Simulation summary

Compound; Space group; Case; Functional; Remark; ΔEf [eV]; experimental value
Mo1 S3 Te1 W1; No. 156; neutral point defect V_S (site 6 of 6), 48-site supercell, all Δμ = 0 relative to the elemental phases; PET-OMat-S (machine-learned potential); doubtful: it includes the strain energy of another functional's geometry; 2.82; -
Ga1 In1 P2; No. 156; neutral point defect Ga_In, 36-site supercell, all Δμ = 0 relative to the elemental phases; optB88-vdW; -; -0.47; -
Hf1 N4 Ti3; No. 12; neutral point defect Hf_Ti (site 1 of 2), 32-site supercell, all Δμ = 0 relative to the elemental phases; PBEsol; doubtful; 0.26; -
Cl6 Ga1 Ti1; -; neutral point defect V_Ti in a sheet, 32-site supercell, all Δμ = 0 relative to the elemental phases; PBEsol; doubtful: it includes the strain energy of another functional's geometry; 3.70; -
Mo1 Se7 Te1 W3; No. 8; neutral point defect V_Se (site 3 of 7), 24-site supercell, all Δμ = 0 relative to the elemental phases; PET-OMat-S (machine-learned potential); doubtful: it includes the strain energy of another functional's geometry; 3.33; -
C1 Ge1 Si4; No. 156; neutral point defect V_Ge, 24-site supercell, all Δμ = 0 relative to the elemental phases; r²SCAN; -; 3.38; -
silicon carbide; No. 44; neutral point defect V_C (site 2 of 3), 30-site supercell, μ_Si at the Si-rich limit; PBE+D3(BJ); doubtful: it includes the strain energy of another functional's geometry; 2.56; -
galena (lead sulfide); -; neutral point defect V_Pb, 32-site supercell, μ_S at the S-rich limit; PBEsol; -; 1.25; -
InGaNAs; R3m; neutral As interstitial, 28-atom cell, from the pure elements; PET-MAD-S 1.6 (machine-learned potential); -; 2.80; -
Sb2 Se1 Te2; No. 1; neutral point defect V_Te (site 2 of 4), 30-site supercell, all Δμ = 0 relative to the elemental phases; PBE+D3(BJ); -; 1.62; -
Mo1 Se1 Te1; No. 187; neutral point defect V_Mo (next to 6 Te), 24-site supercell, all Δμ = 0 relative to the elemental phases; SevenNet-0 (machine-learned potential); doubtful: it includes the strain energy of another functional's geometry; 1.73; -
PbSe; I4/mmm; neutral Li interstitial, under +1% of biaxial strain in the (001) plane, 32-atom cell, Se-rich; SCAN; doubtful: it includes the strain energy of another functional's geometry; -0.50; -
B4 Co1 Fe1 Ni2; No. 6; neutral point defect Fe_Ni (site 2 of 2), 32-site supercell, all Δμ = 0 relative to the elemental phases; LDA; -; -0.53; -
Mo1 Ni1 Pt1; No. 44; neutral point defect Mo_Ni, 27-site supercell, all Δμ = 0 relative to the elemental phases; SevenNet-0 (machine-learned potential); -; 0.52; -
Ga4 In2 P3 Sb3; No. 25; neutral point defect V_Sb (site 2 of 2), 24-site supercell, all Δμ = 0 relative to the elemental phases; r²SCAN; -; 2.16; -
Al1 As1 Ga1 P1; No. 25; neutral point defect V_Ga, 32-site supercell, all Δμ = 0 relative to the elemental phases; MACE-MPA-0 (machine-learned potential); -; 3.05; -
Hf2 N3 Nb1; No. 71; neutral point defect H_i, 30-site supercell, all Δμ = 0 relative to the elemental phases; LDA; doubtful: it includes the strain energy of another functional's geometry; 1.21; -
diamond-cubic Ge; Fd-3m; neutral Ge vacancy, 32-atom cell, from the pure elements; optB88-vdW; doubtful: it includes the strain energy of another functional's geometry; 1.64; Ge (Fd-3m): vacancy formation energy 192.9 kJ/mol, or 1.999 eV
La1 Rb1 S2; No. 166; neutral point defect V_S, 28-site supercell, all Δμ = 0 relative to the elemental phases; PBEsol; -; 4.78; -
As2 Ga4 P1 Sb1; No. 25; neutral point defect V_As (site 2 of 2), 32-site supercell, all Δμ = 0 relative to the elemental phases; MACE-MPA-0+D3(BJ) (machine-learned potential); -; 2.39; -
MgZn3O4; Amm2; neutral Mg vacancy, 32-atom cell, from the pure elements; LDA; doubtful: it includes the strain energy of another functional's geometry; 8.42; -
S7 Se1 Sn4; No. 160; neutral point defect Se_Sn (next to 6 S), 24-site supercell, all Δμ = 0 relative to the elemental phases; PBE; -; 2.12; -
W4Se5Te3; Pm; neutral Se vacancy (site 1 of 5), 24-atom cell, from the pure elements; PET-MAD-S 1.6 (machine-learned potential); doubtful: it includes the strain energy of another functional's geometry; 3.60; -
Al1 In1 O6 Zn3; No. 160; neutral point defect O_i, 33-site supercell, all Δμ = 0 relative to the elemental phases; PBEsol+D3(BJ); doubtful: it includes the strain energy of another functional's geometry; 1.51; -
Ge4 Si3 Sn1; No. 215; neutral point defect V_Sn, 32-site supercell, all Δμ = 0 relative to the elemental phases; LAK; -; 3.02; -
Mg1 O3 Zn2; No. 4; neutral point defect V_O (next to 3 Mg and 1 Zn), 24-site supercell, all Δμ = 0 relative to the elemental phases; r²SCAN; -; 5.92; -
Mo1 Se2 Te2 W1; No. 156; neutral point defect Te_Se (site 1 of 4), 48-site supercell, all Δμ = 0 relative to the elemental phases; MACE-MPA-0 (machine-learned potential); doubtful: it includes the strain energy of another functional's geometry; 0.67; -
Pb2 S1 Te1; No. 166; neutral point defect O_i, 28-site supercell, all Δμ = 0 relative to the elemental phases; r²SCAN; -; -0.43; -
Ga1 In1 O3; No. 161; neutral point defect V_Ga, 40-site supercell, all Δμ = 0 relative to the elemental phases; PBEsol; -; 9.19; -
Mo1 S5 Se3 W3; No. 156; neutral point defect V_S (site 3 of 5), 36-site supercell, all Δμ = 0 relative to the elemental phases; PBE+D3(BJ); doubtful; 3.41; -
C2 Hf1 Ta1; No. 166; neutral point defect Hf_Ta, 28-site supercell, all Δμ = 0 relative to the elemental phases; PBEsol; -; -0.65; -
Mo1 S2 Se2 Ta1; No. 187; neutral point defect V_Se, 24-site supercell, all Δμ = 0 relative to the elemental phases; optB88-vdW; -; 2.93; -